Relaxed structures from a DFT study of interstitial H at the 1/2⟨111⟩ edge dislocation in Nb (Im-3m)

They can include metastable forms and reference structures, such as a clean host or a free molecule. Learned potentials proposed many of the starting structures, and made any amorphous part.

The defect in the dipole's cell (HNb414), relaxed in PBEsol with the first 231 atoms held:
415
Lattice="32.6508 0 0 0.5205 27.8185 -2.6723 0 0 8.0168" pbc="T T T"
Nb 6.192 17.789 -1.361
Nb 11.879 22.409 -1.353
Nb 14.924 26.809 -1.356
Nb 11.954 26.943 -1.353
Nb 9.033 27.004 -1.351
Nb 14.547 17.658 -1.321
Nb 8.995 17.804 -1.336
Nb 11.789 17.762 -1.32
Nb 6.155 22.422 -1.344
Nb 9.017 22.437 -1.348
Nb 3.171 26.859 -1.346
Nb 6.121 26.969 -1.348
Nb 3.302 5.685 -0.053
Nb 6.39 5.885 -0.086
Nb 0.581 1.146 -0.026
Nb 15.481 1.141 0.003
Nb 3.584 1.307 -0.032
Nb 12.477 1.31 0.004
Nb 6.557 1.438 -0.029
Nb 9.505 1.443 -0.002
Nb 21.5 5.403 -0.008
Nb 24.36 5.384 -0.013
Nb 27.224 5.407 -0.016
Nb 18.624 5.462 0.002
Nb 30.104 5.469 -0.021
Nb 0.351 5.561 -0.037
Nb 15.724 5.557 0.021
Nb 12.765 5.692 0.037
Nb 21.573 10.046 -0.038
Nb 18.805 10.137 -0.041
Nb 29.946 10.129 0.016
Nb 16.091 10.279 -0.03
Nb 32.67 10.267 0.012
Nb 2.693 10.448 0
Nb 13.425 10.468 -0.014
Nb 5.356 10.669 -0.003
Nb 10.761 10.688 -0.009
Nb 8.059 10.792 -0.005
Nb 2.559 15.285 -0.034
Nb 13.566 15.306 0.016
Nb 5.293 15.411 -0.029
Nb 10.831 15.423 0.014
Nb 8.061 15.461 -0.008
Nb 5.227 20.105 -0.019
Nb 8.063 20.132 -0.009
Nb 10.899 20.116 -0.001
Nb 13.72 20.061 -0.001
Nb 13.863 24.626 -0.031
Nb 5.172 24.683 -0.001
Nb 8.065 24.728 -0.011
Nb 10.952 24.707 -0.021
Nb 9.659 5.895 0.06
Nb 4.67 8.166 1.25
Nb 7.227 8.385 1.241
Nb 17.57 3.249 1.349
Nb 32.135 3.3 1.299
Nb 2.482 3.455 1.286
Nb 5.515 3.633 1.29
Nb 8.533 3.694 1.328
Nb 20.587 7.726 1.312
Nb 23.418 7.691 1.316
Nb 26.255 7.699 1.328
Nb 29.085 7.746 1.334
Nb 17.778 7.8 1.318
Nb 31.895 7.833 1.331
Nb 15.009 7.916 1.344
Nb 2.006 7.959 1.305
Nb 17.977 12.588 1.302
Nb 1.711 12.812 1.332
Nb 15.299 12.77 1.318
Nb 4.395 12.996 1.317
Nb 12.624 12.958 1.338
Nb 7.131 13.103 1.322
Nb 9.905 13.091 1.343
Nb 4.333 17.747 1.3
Nb 7.125 17.8 1.319
Nb 9.928 17.796 1.343
Nb 4.239 22.39 1.33
Nb 7.11 22.431 1.327
Nb 9.97 22.432 1.323
Nb 12.837 22.391 1.317
Nb 4.16 26.903 1.324
Nb 12.938 26.906 1.319
Nb 7.095 26.991 1.324
Nb 10.002 26.994 1.32
Nb 14.587 3.4 1.363
Nb 11.556 3.588 1.361
Nb 12.324 8.103 1.392
Nb 9.76 8.363 1.449
Nb 12.713 17.734 1.354
Nb 1.583 1.199 2.643
Nb 4.579 1.356 2.639
Nb 7.54 1.46 2.65
Nb 31.067 5.497 2.647
Nb 1.327 5.598 2.631
Nb 4.307 5.744 2.611
Nb 7.445 5.911 2.619
Nb 22.504 10.029 2.639
Nb 19.723 10.1 2.63
Nb 16.988 10.227 2.637
Nb 3.465 15.334 2.638
Nb 6.213 15.436 2.649
Nb 11.918 24.685 2.648
Nb 13.477 1.254 2.675
Nb 10.491 1.409 2.674
Nb 19.585 5.438 2.669
Nb 22.454 5.392 2.662
Nb 25.314 5.388 2.658
Nb 28.182 5.424 2.655
Nb 16.697 5.521 2.687
Nb 13.761 5.641 2.702
Nb 10.708 5.841 2.738
Nb 28.101 10.064 2.683
Nb 30.86 10.171 2.688
Nb 0.913 10.322 2.68
Nb 14.311 10.4 2.653
Nb 3.578 10.52 2.668
Nb 11.655 10.622 2.663
Nb 6.257 10.727 2.669
Nb 8.96 10.781 2.669
Nb 14.467 15.253 2.684
Nb 11.748 15.392 2.689
Nb 8.987 15.458 2.673
Nb 6.172 20.118 2.656
Nb 9.008 20.131 2.667
Nb 11.842 20.102 2.672
Nb 6.139 24.705 2.668
Nb 9.026 24.729 2.659
Nb 5.519 8.267 3.889
Nb 18.552 3.208 4.018
Nb 0.478 3.348 3.967
Nb 15.587 3.345 4.031
Nb 3.492 3.516 3.958
Nb 12.568 3.525 4.036
Nb 6.523 3.672 3.973
Nb 9.539 3.677 4.014
Nb 21.529 7.71 3.985
Nb 24.364 7.689 3.992
Nb 27.2 7.711 4.003
Nb 18.711 7.77 3.987
Nb 30.025 7.771 4.008
Nb 0.172 7.871 3.996
Nb 15.926 7.873 4.006
Nb 2.905 8.016 3.965
Nb 13.208 8.029 4.043
Nb 8.07 8.384 3.988
Nb 16.19 12.708 3.986
Nb 2.602 12.876 4
Nb 13.518 12.897 4.004
Nb 5.299 13.046 3.986
Nb 8.057 13.111 4.001
Nb 10.819 13.059 4.019
Nb 13.632 17.699 4.026
Nb 5.261 17.772 3.977
Nb 8.06 17.805 4
Nb 10.86 17.782 4.021
Nb 5.198 22.408 4.001
Nb 8.063 22.436 3.999
Nb 10.923 22.423 3.994
Nb 13.797 22.369 3.985
Nb 5.144 26.94 3.997
Nb 13.928 26.86 3.991
Nb 8.065 27.003 3.995
Nb 10.976 26.972 3.992
Nb 10.613 8.295 4.126
Nb 14.479 1.197 5.348
Nb 2.585 1.254 5.315
Nb 5.571 1.402 5.312
Nb 11.483 1.362 5.349
Nb 8.523 1.462 5.334
Nb 20.543 5.418 5.339
Nb 23.407 5.386 5.333
Nb 26.268 5.395 5.329
Nb 29.142 5.445 5.326
Nb 32.032 5.528 5.313
Nb 2.31 5.639 5.299
Nb 5.342 5.82 5.266
Nb 23.437 10.02 5.318
Nb 20.645 10.069 5.304
Nb 17.893 10.18 5.306
Nb 15.199 10.337 5.321
Nb 1.804 10.383 5.349
Nb 12.541 10.544 5.335
Nb 4.464 10.599 5.34
Nb 9.86 10.743 5.339
Nb 7.158 10.771 5.339
Nb 4.376 15.377 5.312
Nb 7.136 15.454 5.328
Nb 4.285 20.088 5.324
Nb 7.117 20.128 5.332
Nb 9.954 20.126 5.343
Nb 12.782 20.083 5.344
Nb 4.203 24.656 5.346
Nb 7.102 24.72 5.337
Nb 9.988 24.722 5.328
Nb 12.888 24.658 5.317
Nb 17.661 5.49 5.352
Nb 14.746 5.596 5.37
Nb 11.752 5.76 5.393
Nb 8.58 5.912 5.356
Nb 29.026 10.093 5.359
Nb 31.768 10.217 5.36
Nb 15.363 15.196 5.351
Nb 9.91 15.445 5.353
Nb 12.66 15.353 5.362
Nb 31.147 3.257 6.648
Nb 1.477 3.4 6.634
Nb 4.504 3.579 6.631
Nb 3.794 8.084 6.621
Nb 6.368 8.347 6.551
Nb 16.581 3.294 6.699
Nb 13.58 3.459 6.709
Nb 10.547 3.64 6.699
Nb 7.53 3.692 6.659
Nb 19.647 7.746 6.658
Nb 22.473 7.699 6.658
Nb 25.31 7.691 6.669
Nb 28.143 7.726 6.677
Nb 16.848 7.834 6.669
Nb 30.961 7.8 6.679
Nb 1.093 7.912 6.66
Nb 14.101 7.968 6.701
Nb 8.903 8.386 6.742
Nb 17.082 12.647 6.652
Nb 0.82 12.751 6.68
Nb 14.409 12.833 6.669
Nb 3.497 12.938 6.667
Nb 11.725 13.014 6.689
Nb 6.211 13.083 6.66
Nb 8.982 13.107 6.681
Nb 11.458 8.194 6.768
Nb 25.283 17.029 -1.362
Nb 22.578 17.081 -1.352
Nb 27.984 17.202 -1.36
Nb 30.641 17.418 -1.367
Nb 0.672 17.587 -1.376
Nb 3.41 17.716 -1.376
Nb 23.767 21.912 -1.398
Nb 20.646 22.088 -1.404
Nb 17.67 22.241 -1.382
Nb 14.759 22.343 -1.365
Nb 20.927 26.477 -1.362
Nb 17.927 26.644 -1.361
Nb 19.901 17.302 -1.348
Nb 17.245 17.505 -1.333
Nb 27.102 21.999 -1.298
Nb 30.117 22.168 -1.316
Nb 33.041 22.281 -1.329
Nb 3.279 22.367 -1.341
Nb 23.892 26.362 -1.348
Nb 26.841 26.414 -1.32
Nb 29.826 26.554 -1.326
Nb 32.83 26.713 -1.335
H 25.415 21.112 -0.402
Nb 21.841 19.548 -0.128
Nb 19.234 19.813 -0.051
Nb 19.837 24.318 -0.05
Nb 24.354 0.818 -0.008
Nb 21.439 0.858 -0.005
Nb 27.272 0.873 -0.009
Nb 18.482 0.979 -0.004
Nb 30.234 0.995 -0.013
Nb 24.372 10.014 -0.018
Nb 27.173 10.041 0.006
Nb 24.379 14.7 -0.021
Nb 21.617 14.768 -0.035
Nb 27.143 14.761 -0.004
Nb 18.923 14.944 -0.017
Nb 29.844 14.925 -0.017
Nb 16.254 15.135 0.001
Nb 32.517 15.111 -0.027
Nb 24.369 19.38 -0.033
Nb 29.538 19.783 0.021
Nb 32.262 19.934 -0.011
Nb 2.405 20.039 -0.023
Nb 16.508 19.964 -0.017
Nb 22.871 24.152 -0.03
Nb 25.89 24.155 0.014
Nb 28.921 24.291 0.029
Nb 16.823 24.495 -0.044
Nb 31.936 24.46 0.02
Nb 2.251 24.591 0.006
Nb 26.934 19.533 0.089
Nb 20.5 3.144 1.34
Nb 23.393 3.094 1.327
Nb 26.281 3.112 1.319
Nb 29.188 3.186 1.311
Nb 20.69 12.44 1.294
Nb 23.45 12.363 1.308
Nb 26.226 12.376 1.333
Nb 28.976 12.472 1.345
Nb 31.684 12.629 1.34
Nb 23.472 17.026 1.321
Nb 26.188 17.076 1.308
Nb 20.781 17.219 1.325
Nb 28.867 17.28 1.311
Nb 18.132 17.443 1.335
Nb 31.531 17.48 1.302
Nb 1.579 17.635 1.295
Nb 15.452 17.612 1.349
Nb 21.682 22.004 1.258
Nb 18.651 22.196 1.286
Nb 1.355 22.312 1.339
Nb 15.722 22.313 1.301
Nb 21.921 26.425 1.31
Nb 24.876 26.362 1.333
Nb 18.929 26.587 1.311
Nb 30.828 26.608 1.344
Nb 1.18 26.764 1.333
Nb 15.923 26.756 1.313
Nb 24.939 21.913 1.387
Nb 28.113 22.064 1.379
Nb 31.095 22.209 1.355
Nb 27.833 26.456 1.35
Nb 22.686 19.467 2.535
Nb 22.533 14.734 2.638
Nb 19.817 14.883 2.648
Nb 0.76 15.173 2.642
Nb 20.12 19.744 2.605
Nb 17.425 19.922 2.646
Nb 3.344 20.066 2.649
Nb 20.849 24.254 2.623
Nb 17.82 24.442 2.623
Nb 14.842 24.588 2.637
Nb 22.414 0.834 2.667
Nb 25.322 0.828 2.664
Nb 19.475 0.929 2.667
Nb 28.253 0.909 2.664
Nb 31.231 1.043 2.654
Nb 16.484 1.085 2.673
Nb 25.307 10.018 2.663
Nb 25.307 14.71 2.659
Nb 28.048 14.812 2.665
Nb 30.735 14.989 2.651
Nb 17.144 15.073 2.668
Nb 25.219 19.421 2.718
Nb 27.774 19.635 2.733
Nb 30.433 19.846 2.68
Nb 0.538 19.974 2.654
Nb 14.652 20.034 2.669
Nb 23.873 24.142 2.665
Nb 26.896 24.177 2.696
Nb 29.932 24.351 2.7
Nb 32.931 24.507 2.686
Nb 3.23 24.626 2.676
Nb 22.739 21.94 3.912
Nb 19.643 22.15 3.95
Nb 21.467 3.121 4.008
Nb 24.355 3.093 3.997
Nb 27.246 3.132 3.988
Nb 30.165 3.219 3.98
Nb 21.606 12.406 3.968
Nb 24.375 12.357 3.989
Nb 27.146 12.4 4.011
Nb 18.875 12.534 3.969
Nb 29.883 12.519 4.017
Nb 32.578 12.69 4.01
Nb 24.382 17.022 3.987
Nb 27.09 17.133 3.978
Nb 21.676 17.15 3.996
Nb 19.019 17.378 4.003
Nb 29.753 17.355 3.981
Nb 32.424 17.537 3.971
Nb 16.352 17.562 4.016
Nb 2.492 17.678 3.968
Nb 29.119 22.12 4.037
Nb 32.073 22.248 4.021
Nb 2.319 22.342 4.007
Nb 16.691 22.279 3.967
Nb 22.908 26.389 3.988
Nb 25.858 26.377 4.018
Nb 19.93 26.532 3.982
Nb 28.828 26.503 4.02
Nb 16.926 26.7 3.984
Nb 31.829 26.66 4.013
Nb 2.178 26.814 4.001
Nb 26.011 21.929 4.073
Nb 23.548 19.424 5.241
Nb 20.999 19.664 5.248
Nb 23.385 0.821 5.338
Nb 26.295 0.847 5.336
Nb 20.459 0.891 5.34
Nb 29.241 0.95 5.334
Nb 17.484 1.03 5.343
Nb 32.232 1.095 5.322
Nb 26.241 10.027 5.344
Nb 23.452 14.711 5.315
Nb 26.227 14.729 5.339
Nb 20.716 14.824 5.313
Nb 28.948 14.867 5.334
Nb 18.034 15.011 5.334
Nb 31.626 15.05 5.32
Nb 1.657 15.232 5.312
Nb 18.339 19.874 5.308
Nb 31.344 19.894 5.341
Nb 1.471 20.009 5.322
Nb 15.583 20.002 5.337
Nb 24.878 24.132 5.343
Nb 21.858 24.196 5.301
Nb 18.824 24.385 5.293
Nb 15.829 24.544 5.306
Nb 26.085 19.448 5.42
Nb 28.65 19.719 5.378
Nb 27.913 24.235 5.369
Nb 30.939 24.407 5.369
Nb 1.268 24.552 5.354
Nb 22.525 12.379 6.645
Nb 19.779 12.484 6.638
Nb 22.431 3.103 6.676
Nb 25.317 3.099 6.667
Nb 19.529 3.174 6.687
Nb 28.215 3.156 6.658
Nb 25.301 12.361 6.671
Nb 28.064 12.431 6.687
Nb 30.786 12.572 6.687
